DFT results

crystal  space group  system  theory  remark  result
cobalt nickel silicide (Co₂NiSi₆)  P3̄m1, No. 164  -  LDA  -  density of states within about 0.4 eV of the Fermi level 0.222 states/eV per atom
PtCuAsS₂  Cmc2₁, No. 36  neutral S vacancy defect (next to 2 Cu and 2 Pt), calculated in a cell of 30 atoms  r2SCAN  doubtful: the average over energy may be far from the value at the Fermi level itself, and can even change the other way  density of states within about 0.4 eV of the Fermi level 0.214 states/eV per atom
RuCoPtNi  P4mm  -  PBEsol  -  density of states within about 0.4 eV of the Fermi level 1.310 states/eV per atom; spin polarisation near the Fermi level -13.08 %; largest spin moment on one atom 1.062 μB
Ge₂SbAuTe₅  P3m1, No. 156  -  r2SCAN  -  density of states within about 0.4 eV of the Fermi level 0.512 states/eV per atom
Hf₃Ti₂Se₆Te₄  P3m1, No. 156  neutral Hf vacancy defect (site 2 of 3), calculated in a cell of 45 atoms  PBE+D3(BJ)  -  density of states within about 0.4 eV of the Fermi level 0.450 states/eV per atom
SnSi₂Ge₃  P3m1, No. 156  Sb replacing Ge (next to 1 Si and 3 Sn), site fraction 1/12  PBE  doubtful  density of states within about 0.4 eV of the Fermi level 0.171 states/eV per atom
HfTiGe₂Si₂  F222, No. 22  Sc replacing Hf, 12.5% Sc-doped  r2SCAN  -  density of states within about 0.4 eV of the Fermi level 0.327 states/eV per atom
intermetallic RhAl₅  Amm2, No. 38  neutral Rh vacancy defect, calculated in a cell of 36 atoms  PBE  -  density of states within about 0.4 eV of the Fermi level 0.409 states/eV per atom
Hf2CSn MAX phase  P63/mmc  Zr substituting for Hf, 25% Zr  MS2  -  density of states within about 0.4 eV of the Fermi level 0.349 states/eV per atom
intermetallic LiHg₂Bi  Fm3̄m, No. 225  neutral Li on the Hg site, calculated in a cell of 32 atoms  PBE+D3  -  density of states within about 0.4 eV of the Fermi level 0.326 states/eV per atom
ordered Hf₀.₅Ti₀.₅N  P4/mmm, No. 123  neutral Ti vacancy defect, calculated in a cell of 32 atoms  LDA  -  density of states within about 0.4 eV of the Fermi level 0.381 states/eV per atom
SrN2  I4/mmm  neutral H interstitial, 24-atom cell  PBEsol  -  density of states within about 0.4 eV of the Fermi level 0.498 states/eV per atom